Computed values

* Ca2CdH6 (I4/mmm): RPA@r2SCAN heat of formation -0.23 eV/atom
* C2CuRb (P4/mmm): PET-MAD-S 1.6+D3(BJ) (machine-learned potential) heat of formation 0.24 eV/atom
* Li4P2Sr (Cmmm): vdW-DF3-opt1 (remark: doubtful: it includes the strain energy of another functional's geometry) heat of formation -0.67 eV/atom
* GeN2V3 (P63/mmc): r2SCAN (remark: doubtful: a missing or small moment may come from starting with too little spin, or none) heat of formation -0.90 eV/atom